First-principles data

La2Pd4Ga3Al3 (P6/mmm) was studied in PET-OMat-S (machine-learned potential), where its atomic volume equals 18.8 Å³/atom.

Within SCAN, ScAuSi (P-6m2) (-0.5% biaxial strain in the (0001) plane) (remark: doubtful: the average over energy may be far from the value at the Fermi level itself, and can even change the other way) is found to have a N(E) within ~0.2 eV of E$_F$ of 0.251 states/eV per atom.

Ge1 Ti1 (F$\bar{4}$3m) was studied in RPBE (remark: without LO-TO splitting), where its maximum zone-center phonon frequency (no LO-TO splitting) equals 237 cm⁻¹.

Within PET-OMAD-S (machine-learned potential), Ge1 P1 Se3 (P2$_1$/c) is found to have a modulus of rigidity (Hill average) of 15.74 GPa, a VRH Young's modulus of 39.09 GPa, a Poisson's ratio from the Hill-averaged bulk and shear moduli of 0.242, a speed of sound (longitudinal, polycrystalline) of 3.095 km/s, a transverse wave speed c$_T$ in a polycrystalline solid of 1.806 km/s and a Debye temperature from elastic constants of 208.4 K.

Within PBE0@PBE, LiZnPS4 (I-4) is found to have a calculated lowest direct band-gap energy E$_{dir}$ of 5.016 eV.

tetragonal strontium disilicide was studied in revTPSS, where its N(E) within ~0.2 eV of E$_F$ equals 0.270 states/eV per atom.

Within DFT-PBEsol, BAlNP (R3m) (-1% biaxial strain in the (0001) plane) is found to have a static ε$_r$ of 9.8.

Within DFT-r2SCAN, I1 P1 W1 (P$\bar{6}$m2) is found to have a N(E) within ~0.2 eV of E$_F$ of 0.558 states/eV per atom.

Within GFN1-xTB (tight binding), ordered WS$_{0.75}$Se$_{1.25}$ (Cm) (-1.5% biaxial strain in the (100) plane) is found to have an elastic strain energy of 5.608 meV/atom and an average in-plane stress (tensile positive) of -3.417 GPa.

Within revPBE, Al$_2$O$_3$ (alumina) (R3m) (remark: doubtful: it includes the strain energy of another functional's geometry) is found to have a heat of formation of -2.75 eV/atom. When Al2O3 (alpha, R-3c) is measured, the formation enthalpy is -400 kcal/mol (298 K).

ordered BaMo$_{0.5}$W$_{0.5}$O$_4$ (I$\bar{4}$) was studied in PET-MAD-S 1.6 (machine-learned potential), where its atomic volume equals 16.8 Å³/atom.

15R-zinc sulfide (R3m) was studied in DFT-HSE06, where its calculated lowest direct band-gap energy E$_{dir}$ equals 3.501 eV. Measurements on ZnS (β, F-43m) find a band gap of 3.6 eV (0 K).